Compound & Symmetry & Functional & Cell volume per atom [Å3/atom] \\
\hline
UZr$_2$Se$_6$ (uranium zirconium selenide) & P$\bar{3}$1m, trigonal & r2SCAN+rVV10 & 27 \\
Na$_6$CdSi$_2$ (sodium cadmium silicide) & C2/m, monoclinic & DFT-r2SCAN & 26 \\